Formula; Case; Method; Remark; Migration barrier from the lowest-energy site to the highest saddle point on the most favorable path through the glass, median across 4 simulation cells [eV]
hydrogenated amorphous silicon carbonitride (SiCN:H) with 21% H (modelled as Si46N32C26H28); one N2 molecule; rev-vdW-DF2 on r2SCAN+rVV10 geometries; "not checked against measurements; the glass is a bond-switching model; for the intact gas, which may also react with the glass; may be too low, as a cell with no path isn't counted; in some cells the gas only turns or shifts at the saddle, or the gas is partly an ion, which semilocal DFT favours, or counted from a lower form of the glass, or the top is approximate, as no saddle converged"; 2.16